Formula	Space group	Case	Functional	Remark	Result
CrNi$_5$	P-62m, no. 189	-	hybrid DFT (HSE06)	doubtful	heat of formation 0.0 eV/atom
Mo$_3$Co$_3$Al$_2$	R32, no. 155	P = 12 GPa	SG4	-	cell volume per atom 12 Å³/atom